Simulation summary

With r²SCAN, we obtain for KInTe (P6$_{3}$/mmc) a calculated smallest valence-to-conduction band separation at the same k-point of 1.09 eV.
Calculations on Cs2MgH4 (Pnma) with HSE06 yield a calculated smallest valence-to-conduction band separation at the same k-point of 4.88 eV.
Calculations on Cu$_{2}$ZnO$_{4}$ (Fd-3m) with r²SCAN yield a calculated smallest valence-to-conduction band separation at the same k-point of 1.04 eV.
Calculations on KNiF$_{4}$ (Pbam) with HSE06 yield a calculated smallest valence-to-conduction band separation at the same k-point of 2.90 eV.
With HSE06, we obtain for Mg(CN)2 (P-3m1) a calculated smallest valence-to-conduction band separation at the same k-point of 5.50 eV.
With HSE06, we obtain for perovskite potassium magnesium hydride a calculated smallest valence-to-conduction band separation at the same k-point of 5.85 eV.
Calculations on YbMg$_{4}$Te$_{5}$ (I-4) with HSE06 yield a calculated smallest valence-to-conduction band separation at the same k-point of 2.51 eV.
With HSE06, we obtain for BaAuBr (Pnma) a calculated smallest valence-to-conduction band separation at the same k-point of 1.05 eV.
With HSEsol, we obtain for HfIBr$_{2}$ (Amm2) a calculated smallest valence-to-conduction band separation at the same k-point of 0.88 eV, a calculated density of 5.32 g/cm3 and a signed distance to the hull of all other phases (positive above) of 0 meV per atom.
Calculations on Mn(OH)$_{3}$ (manganese(III) hydroxide) (P1) with r2SCAN+rVV10 yield a calculated smallest valence-to-conduction band separation at the same k-point of 1.77 eV.
With r2SCAN+rVV10, we obtain for TlAg$_{2}$CuTe$_{2}$ (P-1) a calculated smallest valence-to-conduction band separation at the same k-point of 0.74 eV.
Calculations on ordered Hf$_{0.5}$Zr$_{0.5}$I$_{3}$ (Pmn2$_{1}$) with HSE06 yield a calculated smallest valence-to-conduction band separation at the same k-point of 0.92 eV.